{"formula": "NH2/NH-terminated amorphous Si3N4 (4.3 NH2/nm², 4.3 NH/nm²)", "case": "reaction CH3O3S* + H* → MeSO3H at a full inhibitor layer of methanesulfonic acid (bound by MeSO3H + NH2* → CH3SO3* + NH3; 3.4 per nm²), lateral cell area: 1.16 nm²", "xc": "optB88-vdW//r²SCAN+rVV10", "remark": "r2SCAN+rVV10 missed its lab check on layers' densities and losses; a lower path may exist; its edge-sharing tetrahedra may be unusually reactive; one patch of a glass that a learned potential made; the slab has a lower form", "activation barrier [eV]": 3.03}
{"formula": "substrate-free alpha-Al2O3 film (R-3c corundum) with (0001) orientation and 12 layers of cations", "case": "4.8 x 4.8 x 13.0 Å reference cell for hkl, uncovered surfaces", "xc": "PBEsol on r²SCAN+rVV10 geometries", "remark": "not checked against measurements", "surface energy γ (mean of both faces) [J/m^2]": 1.85, "energy relative to the bulk α (corundum, R-3c) phase [meV per cation]": 188.0, "abs(E_vac(top face) − E_vac(bottom face)) [eV]": 0.00}
{"formula": "ZnInGaO4", "sg": "R3m, rhombohedral", "case": "V_O, 1×10^20 uncharged defects per cm³ at O positions with 1 Zn and 3 In in the first shell, ordered lattice, mean over all directions", "xc": "r²SCAN + T-matrix and Boltzmann transport", "remark": "this method missed its lab check; the real, disordered material conducts heat much less well; probably a little high, from the phonon mesh; a lower structure may have been missed; this charge state may not be the stable one", "suppression of the phonon thermal conductivity at room temperature [%]": 30, "defect contribution to the thermal resistivity at room temperature [m K/kW]": 17}
{"formula": "NH3 adlayer/ε-TaN(10-11) (N-terminated)", "case": "simulation cell of 1.12 nm² in the surface plane", "xc": "rev-vdW-DF2", "remark": "the program warned about an electronic state", "work function Φ at 7.1 nm⁻² [eV]": 2.20, "q_Bader per adsorbate (average, 7.1 nm⁻²) [e]": -0.08}
{"formula": "(101) surface of α-cristobalite SiO2 with 4.9 Q³ silanols/nm²", "case": "band of the O-H stretch of OH bonded to Si (one mode per cell) at the reacting site after the step O-SiH2I* + H2O → O-SiH2(OH)* + HI (earlier: SiH2I2 binds at O-H and loses I as HI), lateral cell size 1.6 nm²", "xc": "DFT-PBEsol", "remark": "not checked against measurements; the product may have lower forms", "out-of-plane IR intensity per cell [km/mol]": 6.9}
{"formula": "amorphous In-Zn-O with In:Zn = 1:3", "case": "O atom (bonded to 2 In and 2 Zn at 2.01 to 2.14 Å), undefected host, quenched structure no. 2", "xc": "HSE06 on r²SCAN geometries", "remark": "such values missed their lab check; a learned potential made the glass", "¹⁷O quadrupole coupling constant (C_Q) [MHz]": -2.29}
{"formula": "InF3(01-12)", "case": "reaction InH* + F* + SiH4(g) → InH2* + SiH3F(g) at a top In atom (originally bonded to 6 F), lateral cell area of 1.17 nm²", "xc": "RPBE//r²SCAN+rVV10", "remark": "not checked against measurements; a state may be metastable", "reaction energy for uptake of the ligand [eV]": -0.45}
{"formula": "I2 stacking fault on (0001) in a random wurtzite Ga0.5Al0.5N alloy", "case": "solute atoms not allowed to segregate", "xc": "PBEsol on r²SCAN geometries", "remark": "the same calculation in r2SCAN missed its lab check", "stacking fault energy (SFE) [mJ/m²]": 86.5}
{"formula": "Si(111) with singly terminated top-layer atoms (7.8 per nm² carrying Cl instead of H, any others keeping H)", "case": "recoil ejection of SiCl from the surface, 1.15 nm² cell, 0 K, one simulation of a 8.435 eV kick along the outward normal to the whole SiCl unit, which is anchored by 3 Si-Si bonds and whose Si sits 2.06 Å below the top atom", "xc": "r²SCAN molecular dynamics", "normal translational energy of SiCl at t = 140.08 fs [eV]": 0.58, "normal translational energy of SiCl at t = 181.07 fs [eV]": 0.45}
{"formula": "Al(CH3)2ClF(ads) → Al(CH3)2F(ads) + Cl(ads) on Al-terminated Al3Ti(110)", "xc": "optB88-vdW//rev-vdW-DF2", "remark": "this method puts whole depositions too far uphill", "ΔE of reaction with adsorbates at infinite separation [eV]": 0.26}
{"formula": "wurtzite GaN", "sg": "P63mc, hexagonal", "case": "gallium monovacancy complexed with hydrogen in an interstitial position, spin-polarized, total moment 1 μB at charge state -1 and 0 μB at charge state -2", "xc": "HISS", "remark": "from an extrapolated curve; such barriers missed their lab check, and real ones can be far lower", "classical hole capture barrier at charge -2 from the configuration coordinate diagram [eV]": 0.87}
{"formula": "TiCl4 adsorbate on a fluorinated wurtzite-type ZnO(10-10) slab, 11.9 F atoms/nm²", "case": "molecularly adsorbed at 0.75 per nm²", "xc": "r²SCAN+rVV10", "remark": "partly dissociated, with a bond stretched by over 18%; the surface is metastable, as it has a lower form; at best metastable, as a reacted form is lower in r2SCAN+rVV10; a bond of the surface opens", "shortest bond length between an Cl atom of the adsorbate and an Zn atom of the surface [Å]": 2.36, "shortest bond length between an Ti atom of the adsorbate and an F atom of the surface [Å]": 2.02, "shortest bond length between an Ti atom of the adsorbate and an O atom of the surface [Å]": 1.91, "largest change in titanium-chlorine bond length on adsorption [Å]": 0.565}
{"formula": "the reaction Ru(C2H5)Cp(CO)2(g) + 19/3 O3(g) → Ru(s) + 7 CO2(g) + 2 CO(g) + 5 H2O(g)", "xc": "ωB97M(2) with measured sublimation enthalpies", "remark": "the same calculation in ωB97M-V missed its lab check", "heat of reaction at 298 K (ΔH) [eV]": -51.72}
{"formula": "3C-SiC", "case": "tantalum in an interstitial position", "xc": "DFT-HSE06", "remark": "a lower state may be missing; spin-orbit coupling matters here, and is left out; less sure for a partly filled d or f shell; this method missed its lab check", "ε(3+/2+) − Ev [eV]": 1.07, "Ec − ε(3+/2+) [eV]": 1.16, "ε(2+/+) − Ev [eV]": 1.60, "Ec − ε(2+/+) [eV]": 0.62, "ε(+/0) − Ev [eV]": 1.95, "Ec − ε(+/0) [eV]": 0.28}
{"formula": "single Cu adatom at an A-type step on Cu(111) with 50% Ti in the edge row, at every other site", "xc": "transition-state theory on PBEsol", "remark": "the same calculation in r2SCAN+rVV10 missed its lab check on barriers; the added element's arrangement is assumed; only a scale, as the barrier is under 3 kT", "per-path rate constant for adatom hopping on the terrace at 25 °C [s⁻¹]": 3.1e+11, "per-path rate constant for adatom hopping on the terrace at 100 °C [s⁻¹]": 4.6e+11, "per-path rate constant for adatom hopping on the terrace at 250 °C [s⁻¹]": 7e+11, "per-path rate constant for adatom hopping on the terrace at 400 °C [s⁻¹]": 8.9e+11}
{"formula": "SiIOCH(CH2N(CH3)2)(CH3) on the Ni-terminated δ-Ni2Si(100) surface (b < a < c)", "xc": "rev-vdW-DF2", "remark": "this method missed its lab check", "formation energy (against CH4(g), NH3(g), H2O(g), SiH4(g), HI(g) and H2(g)) [eV]": 0.21}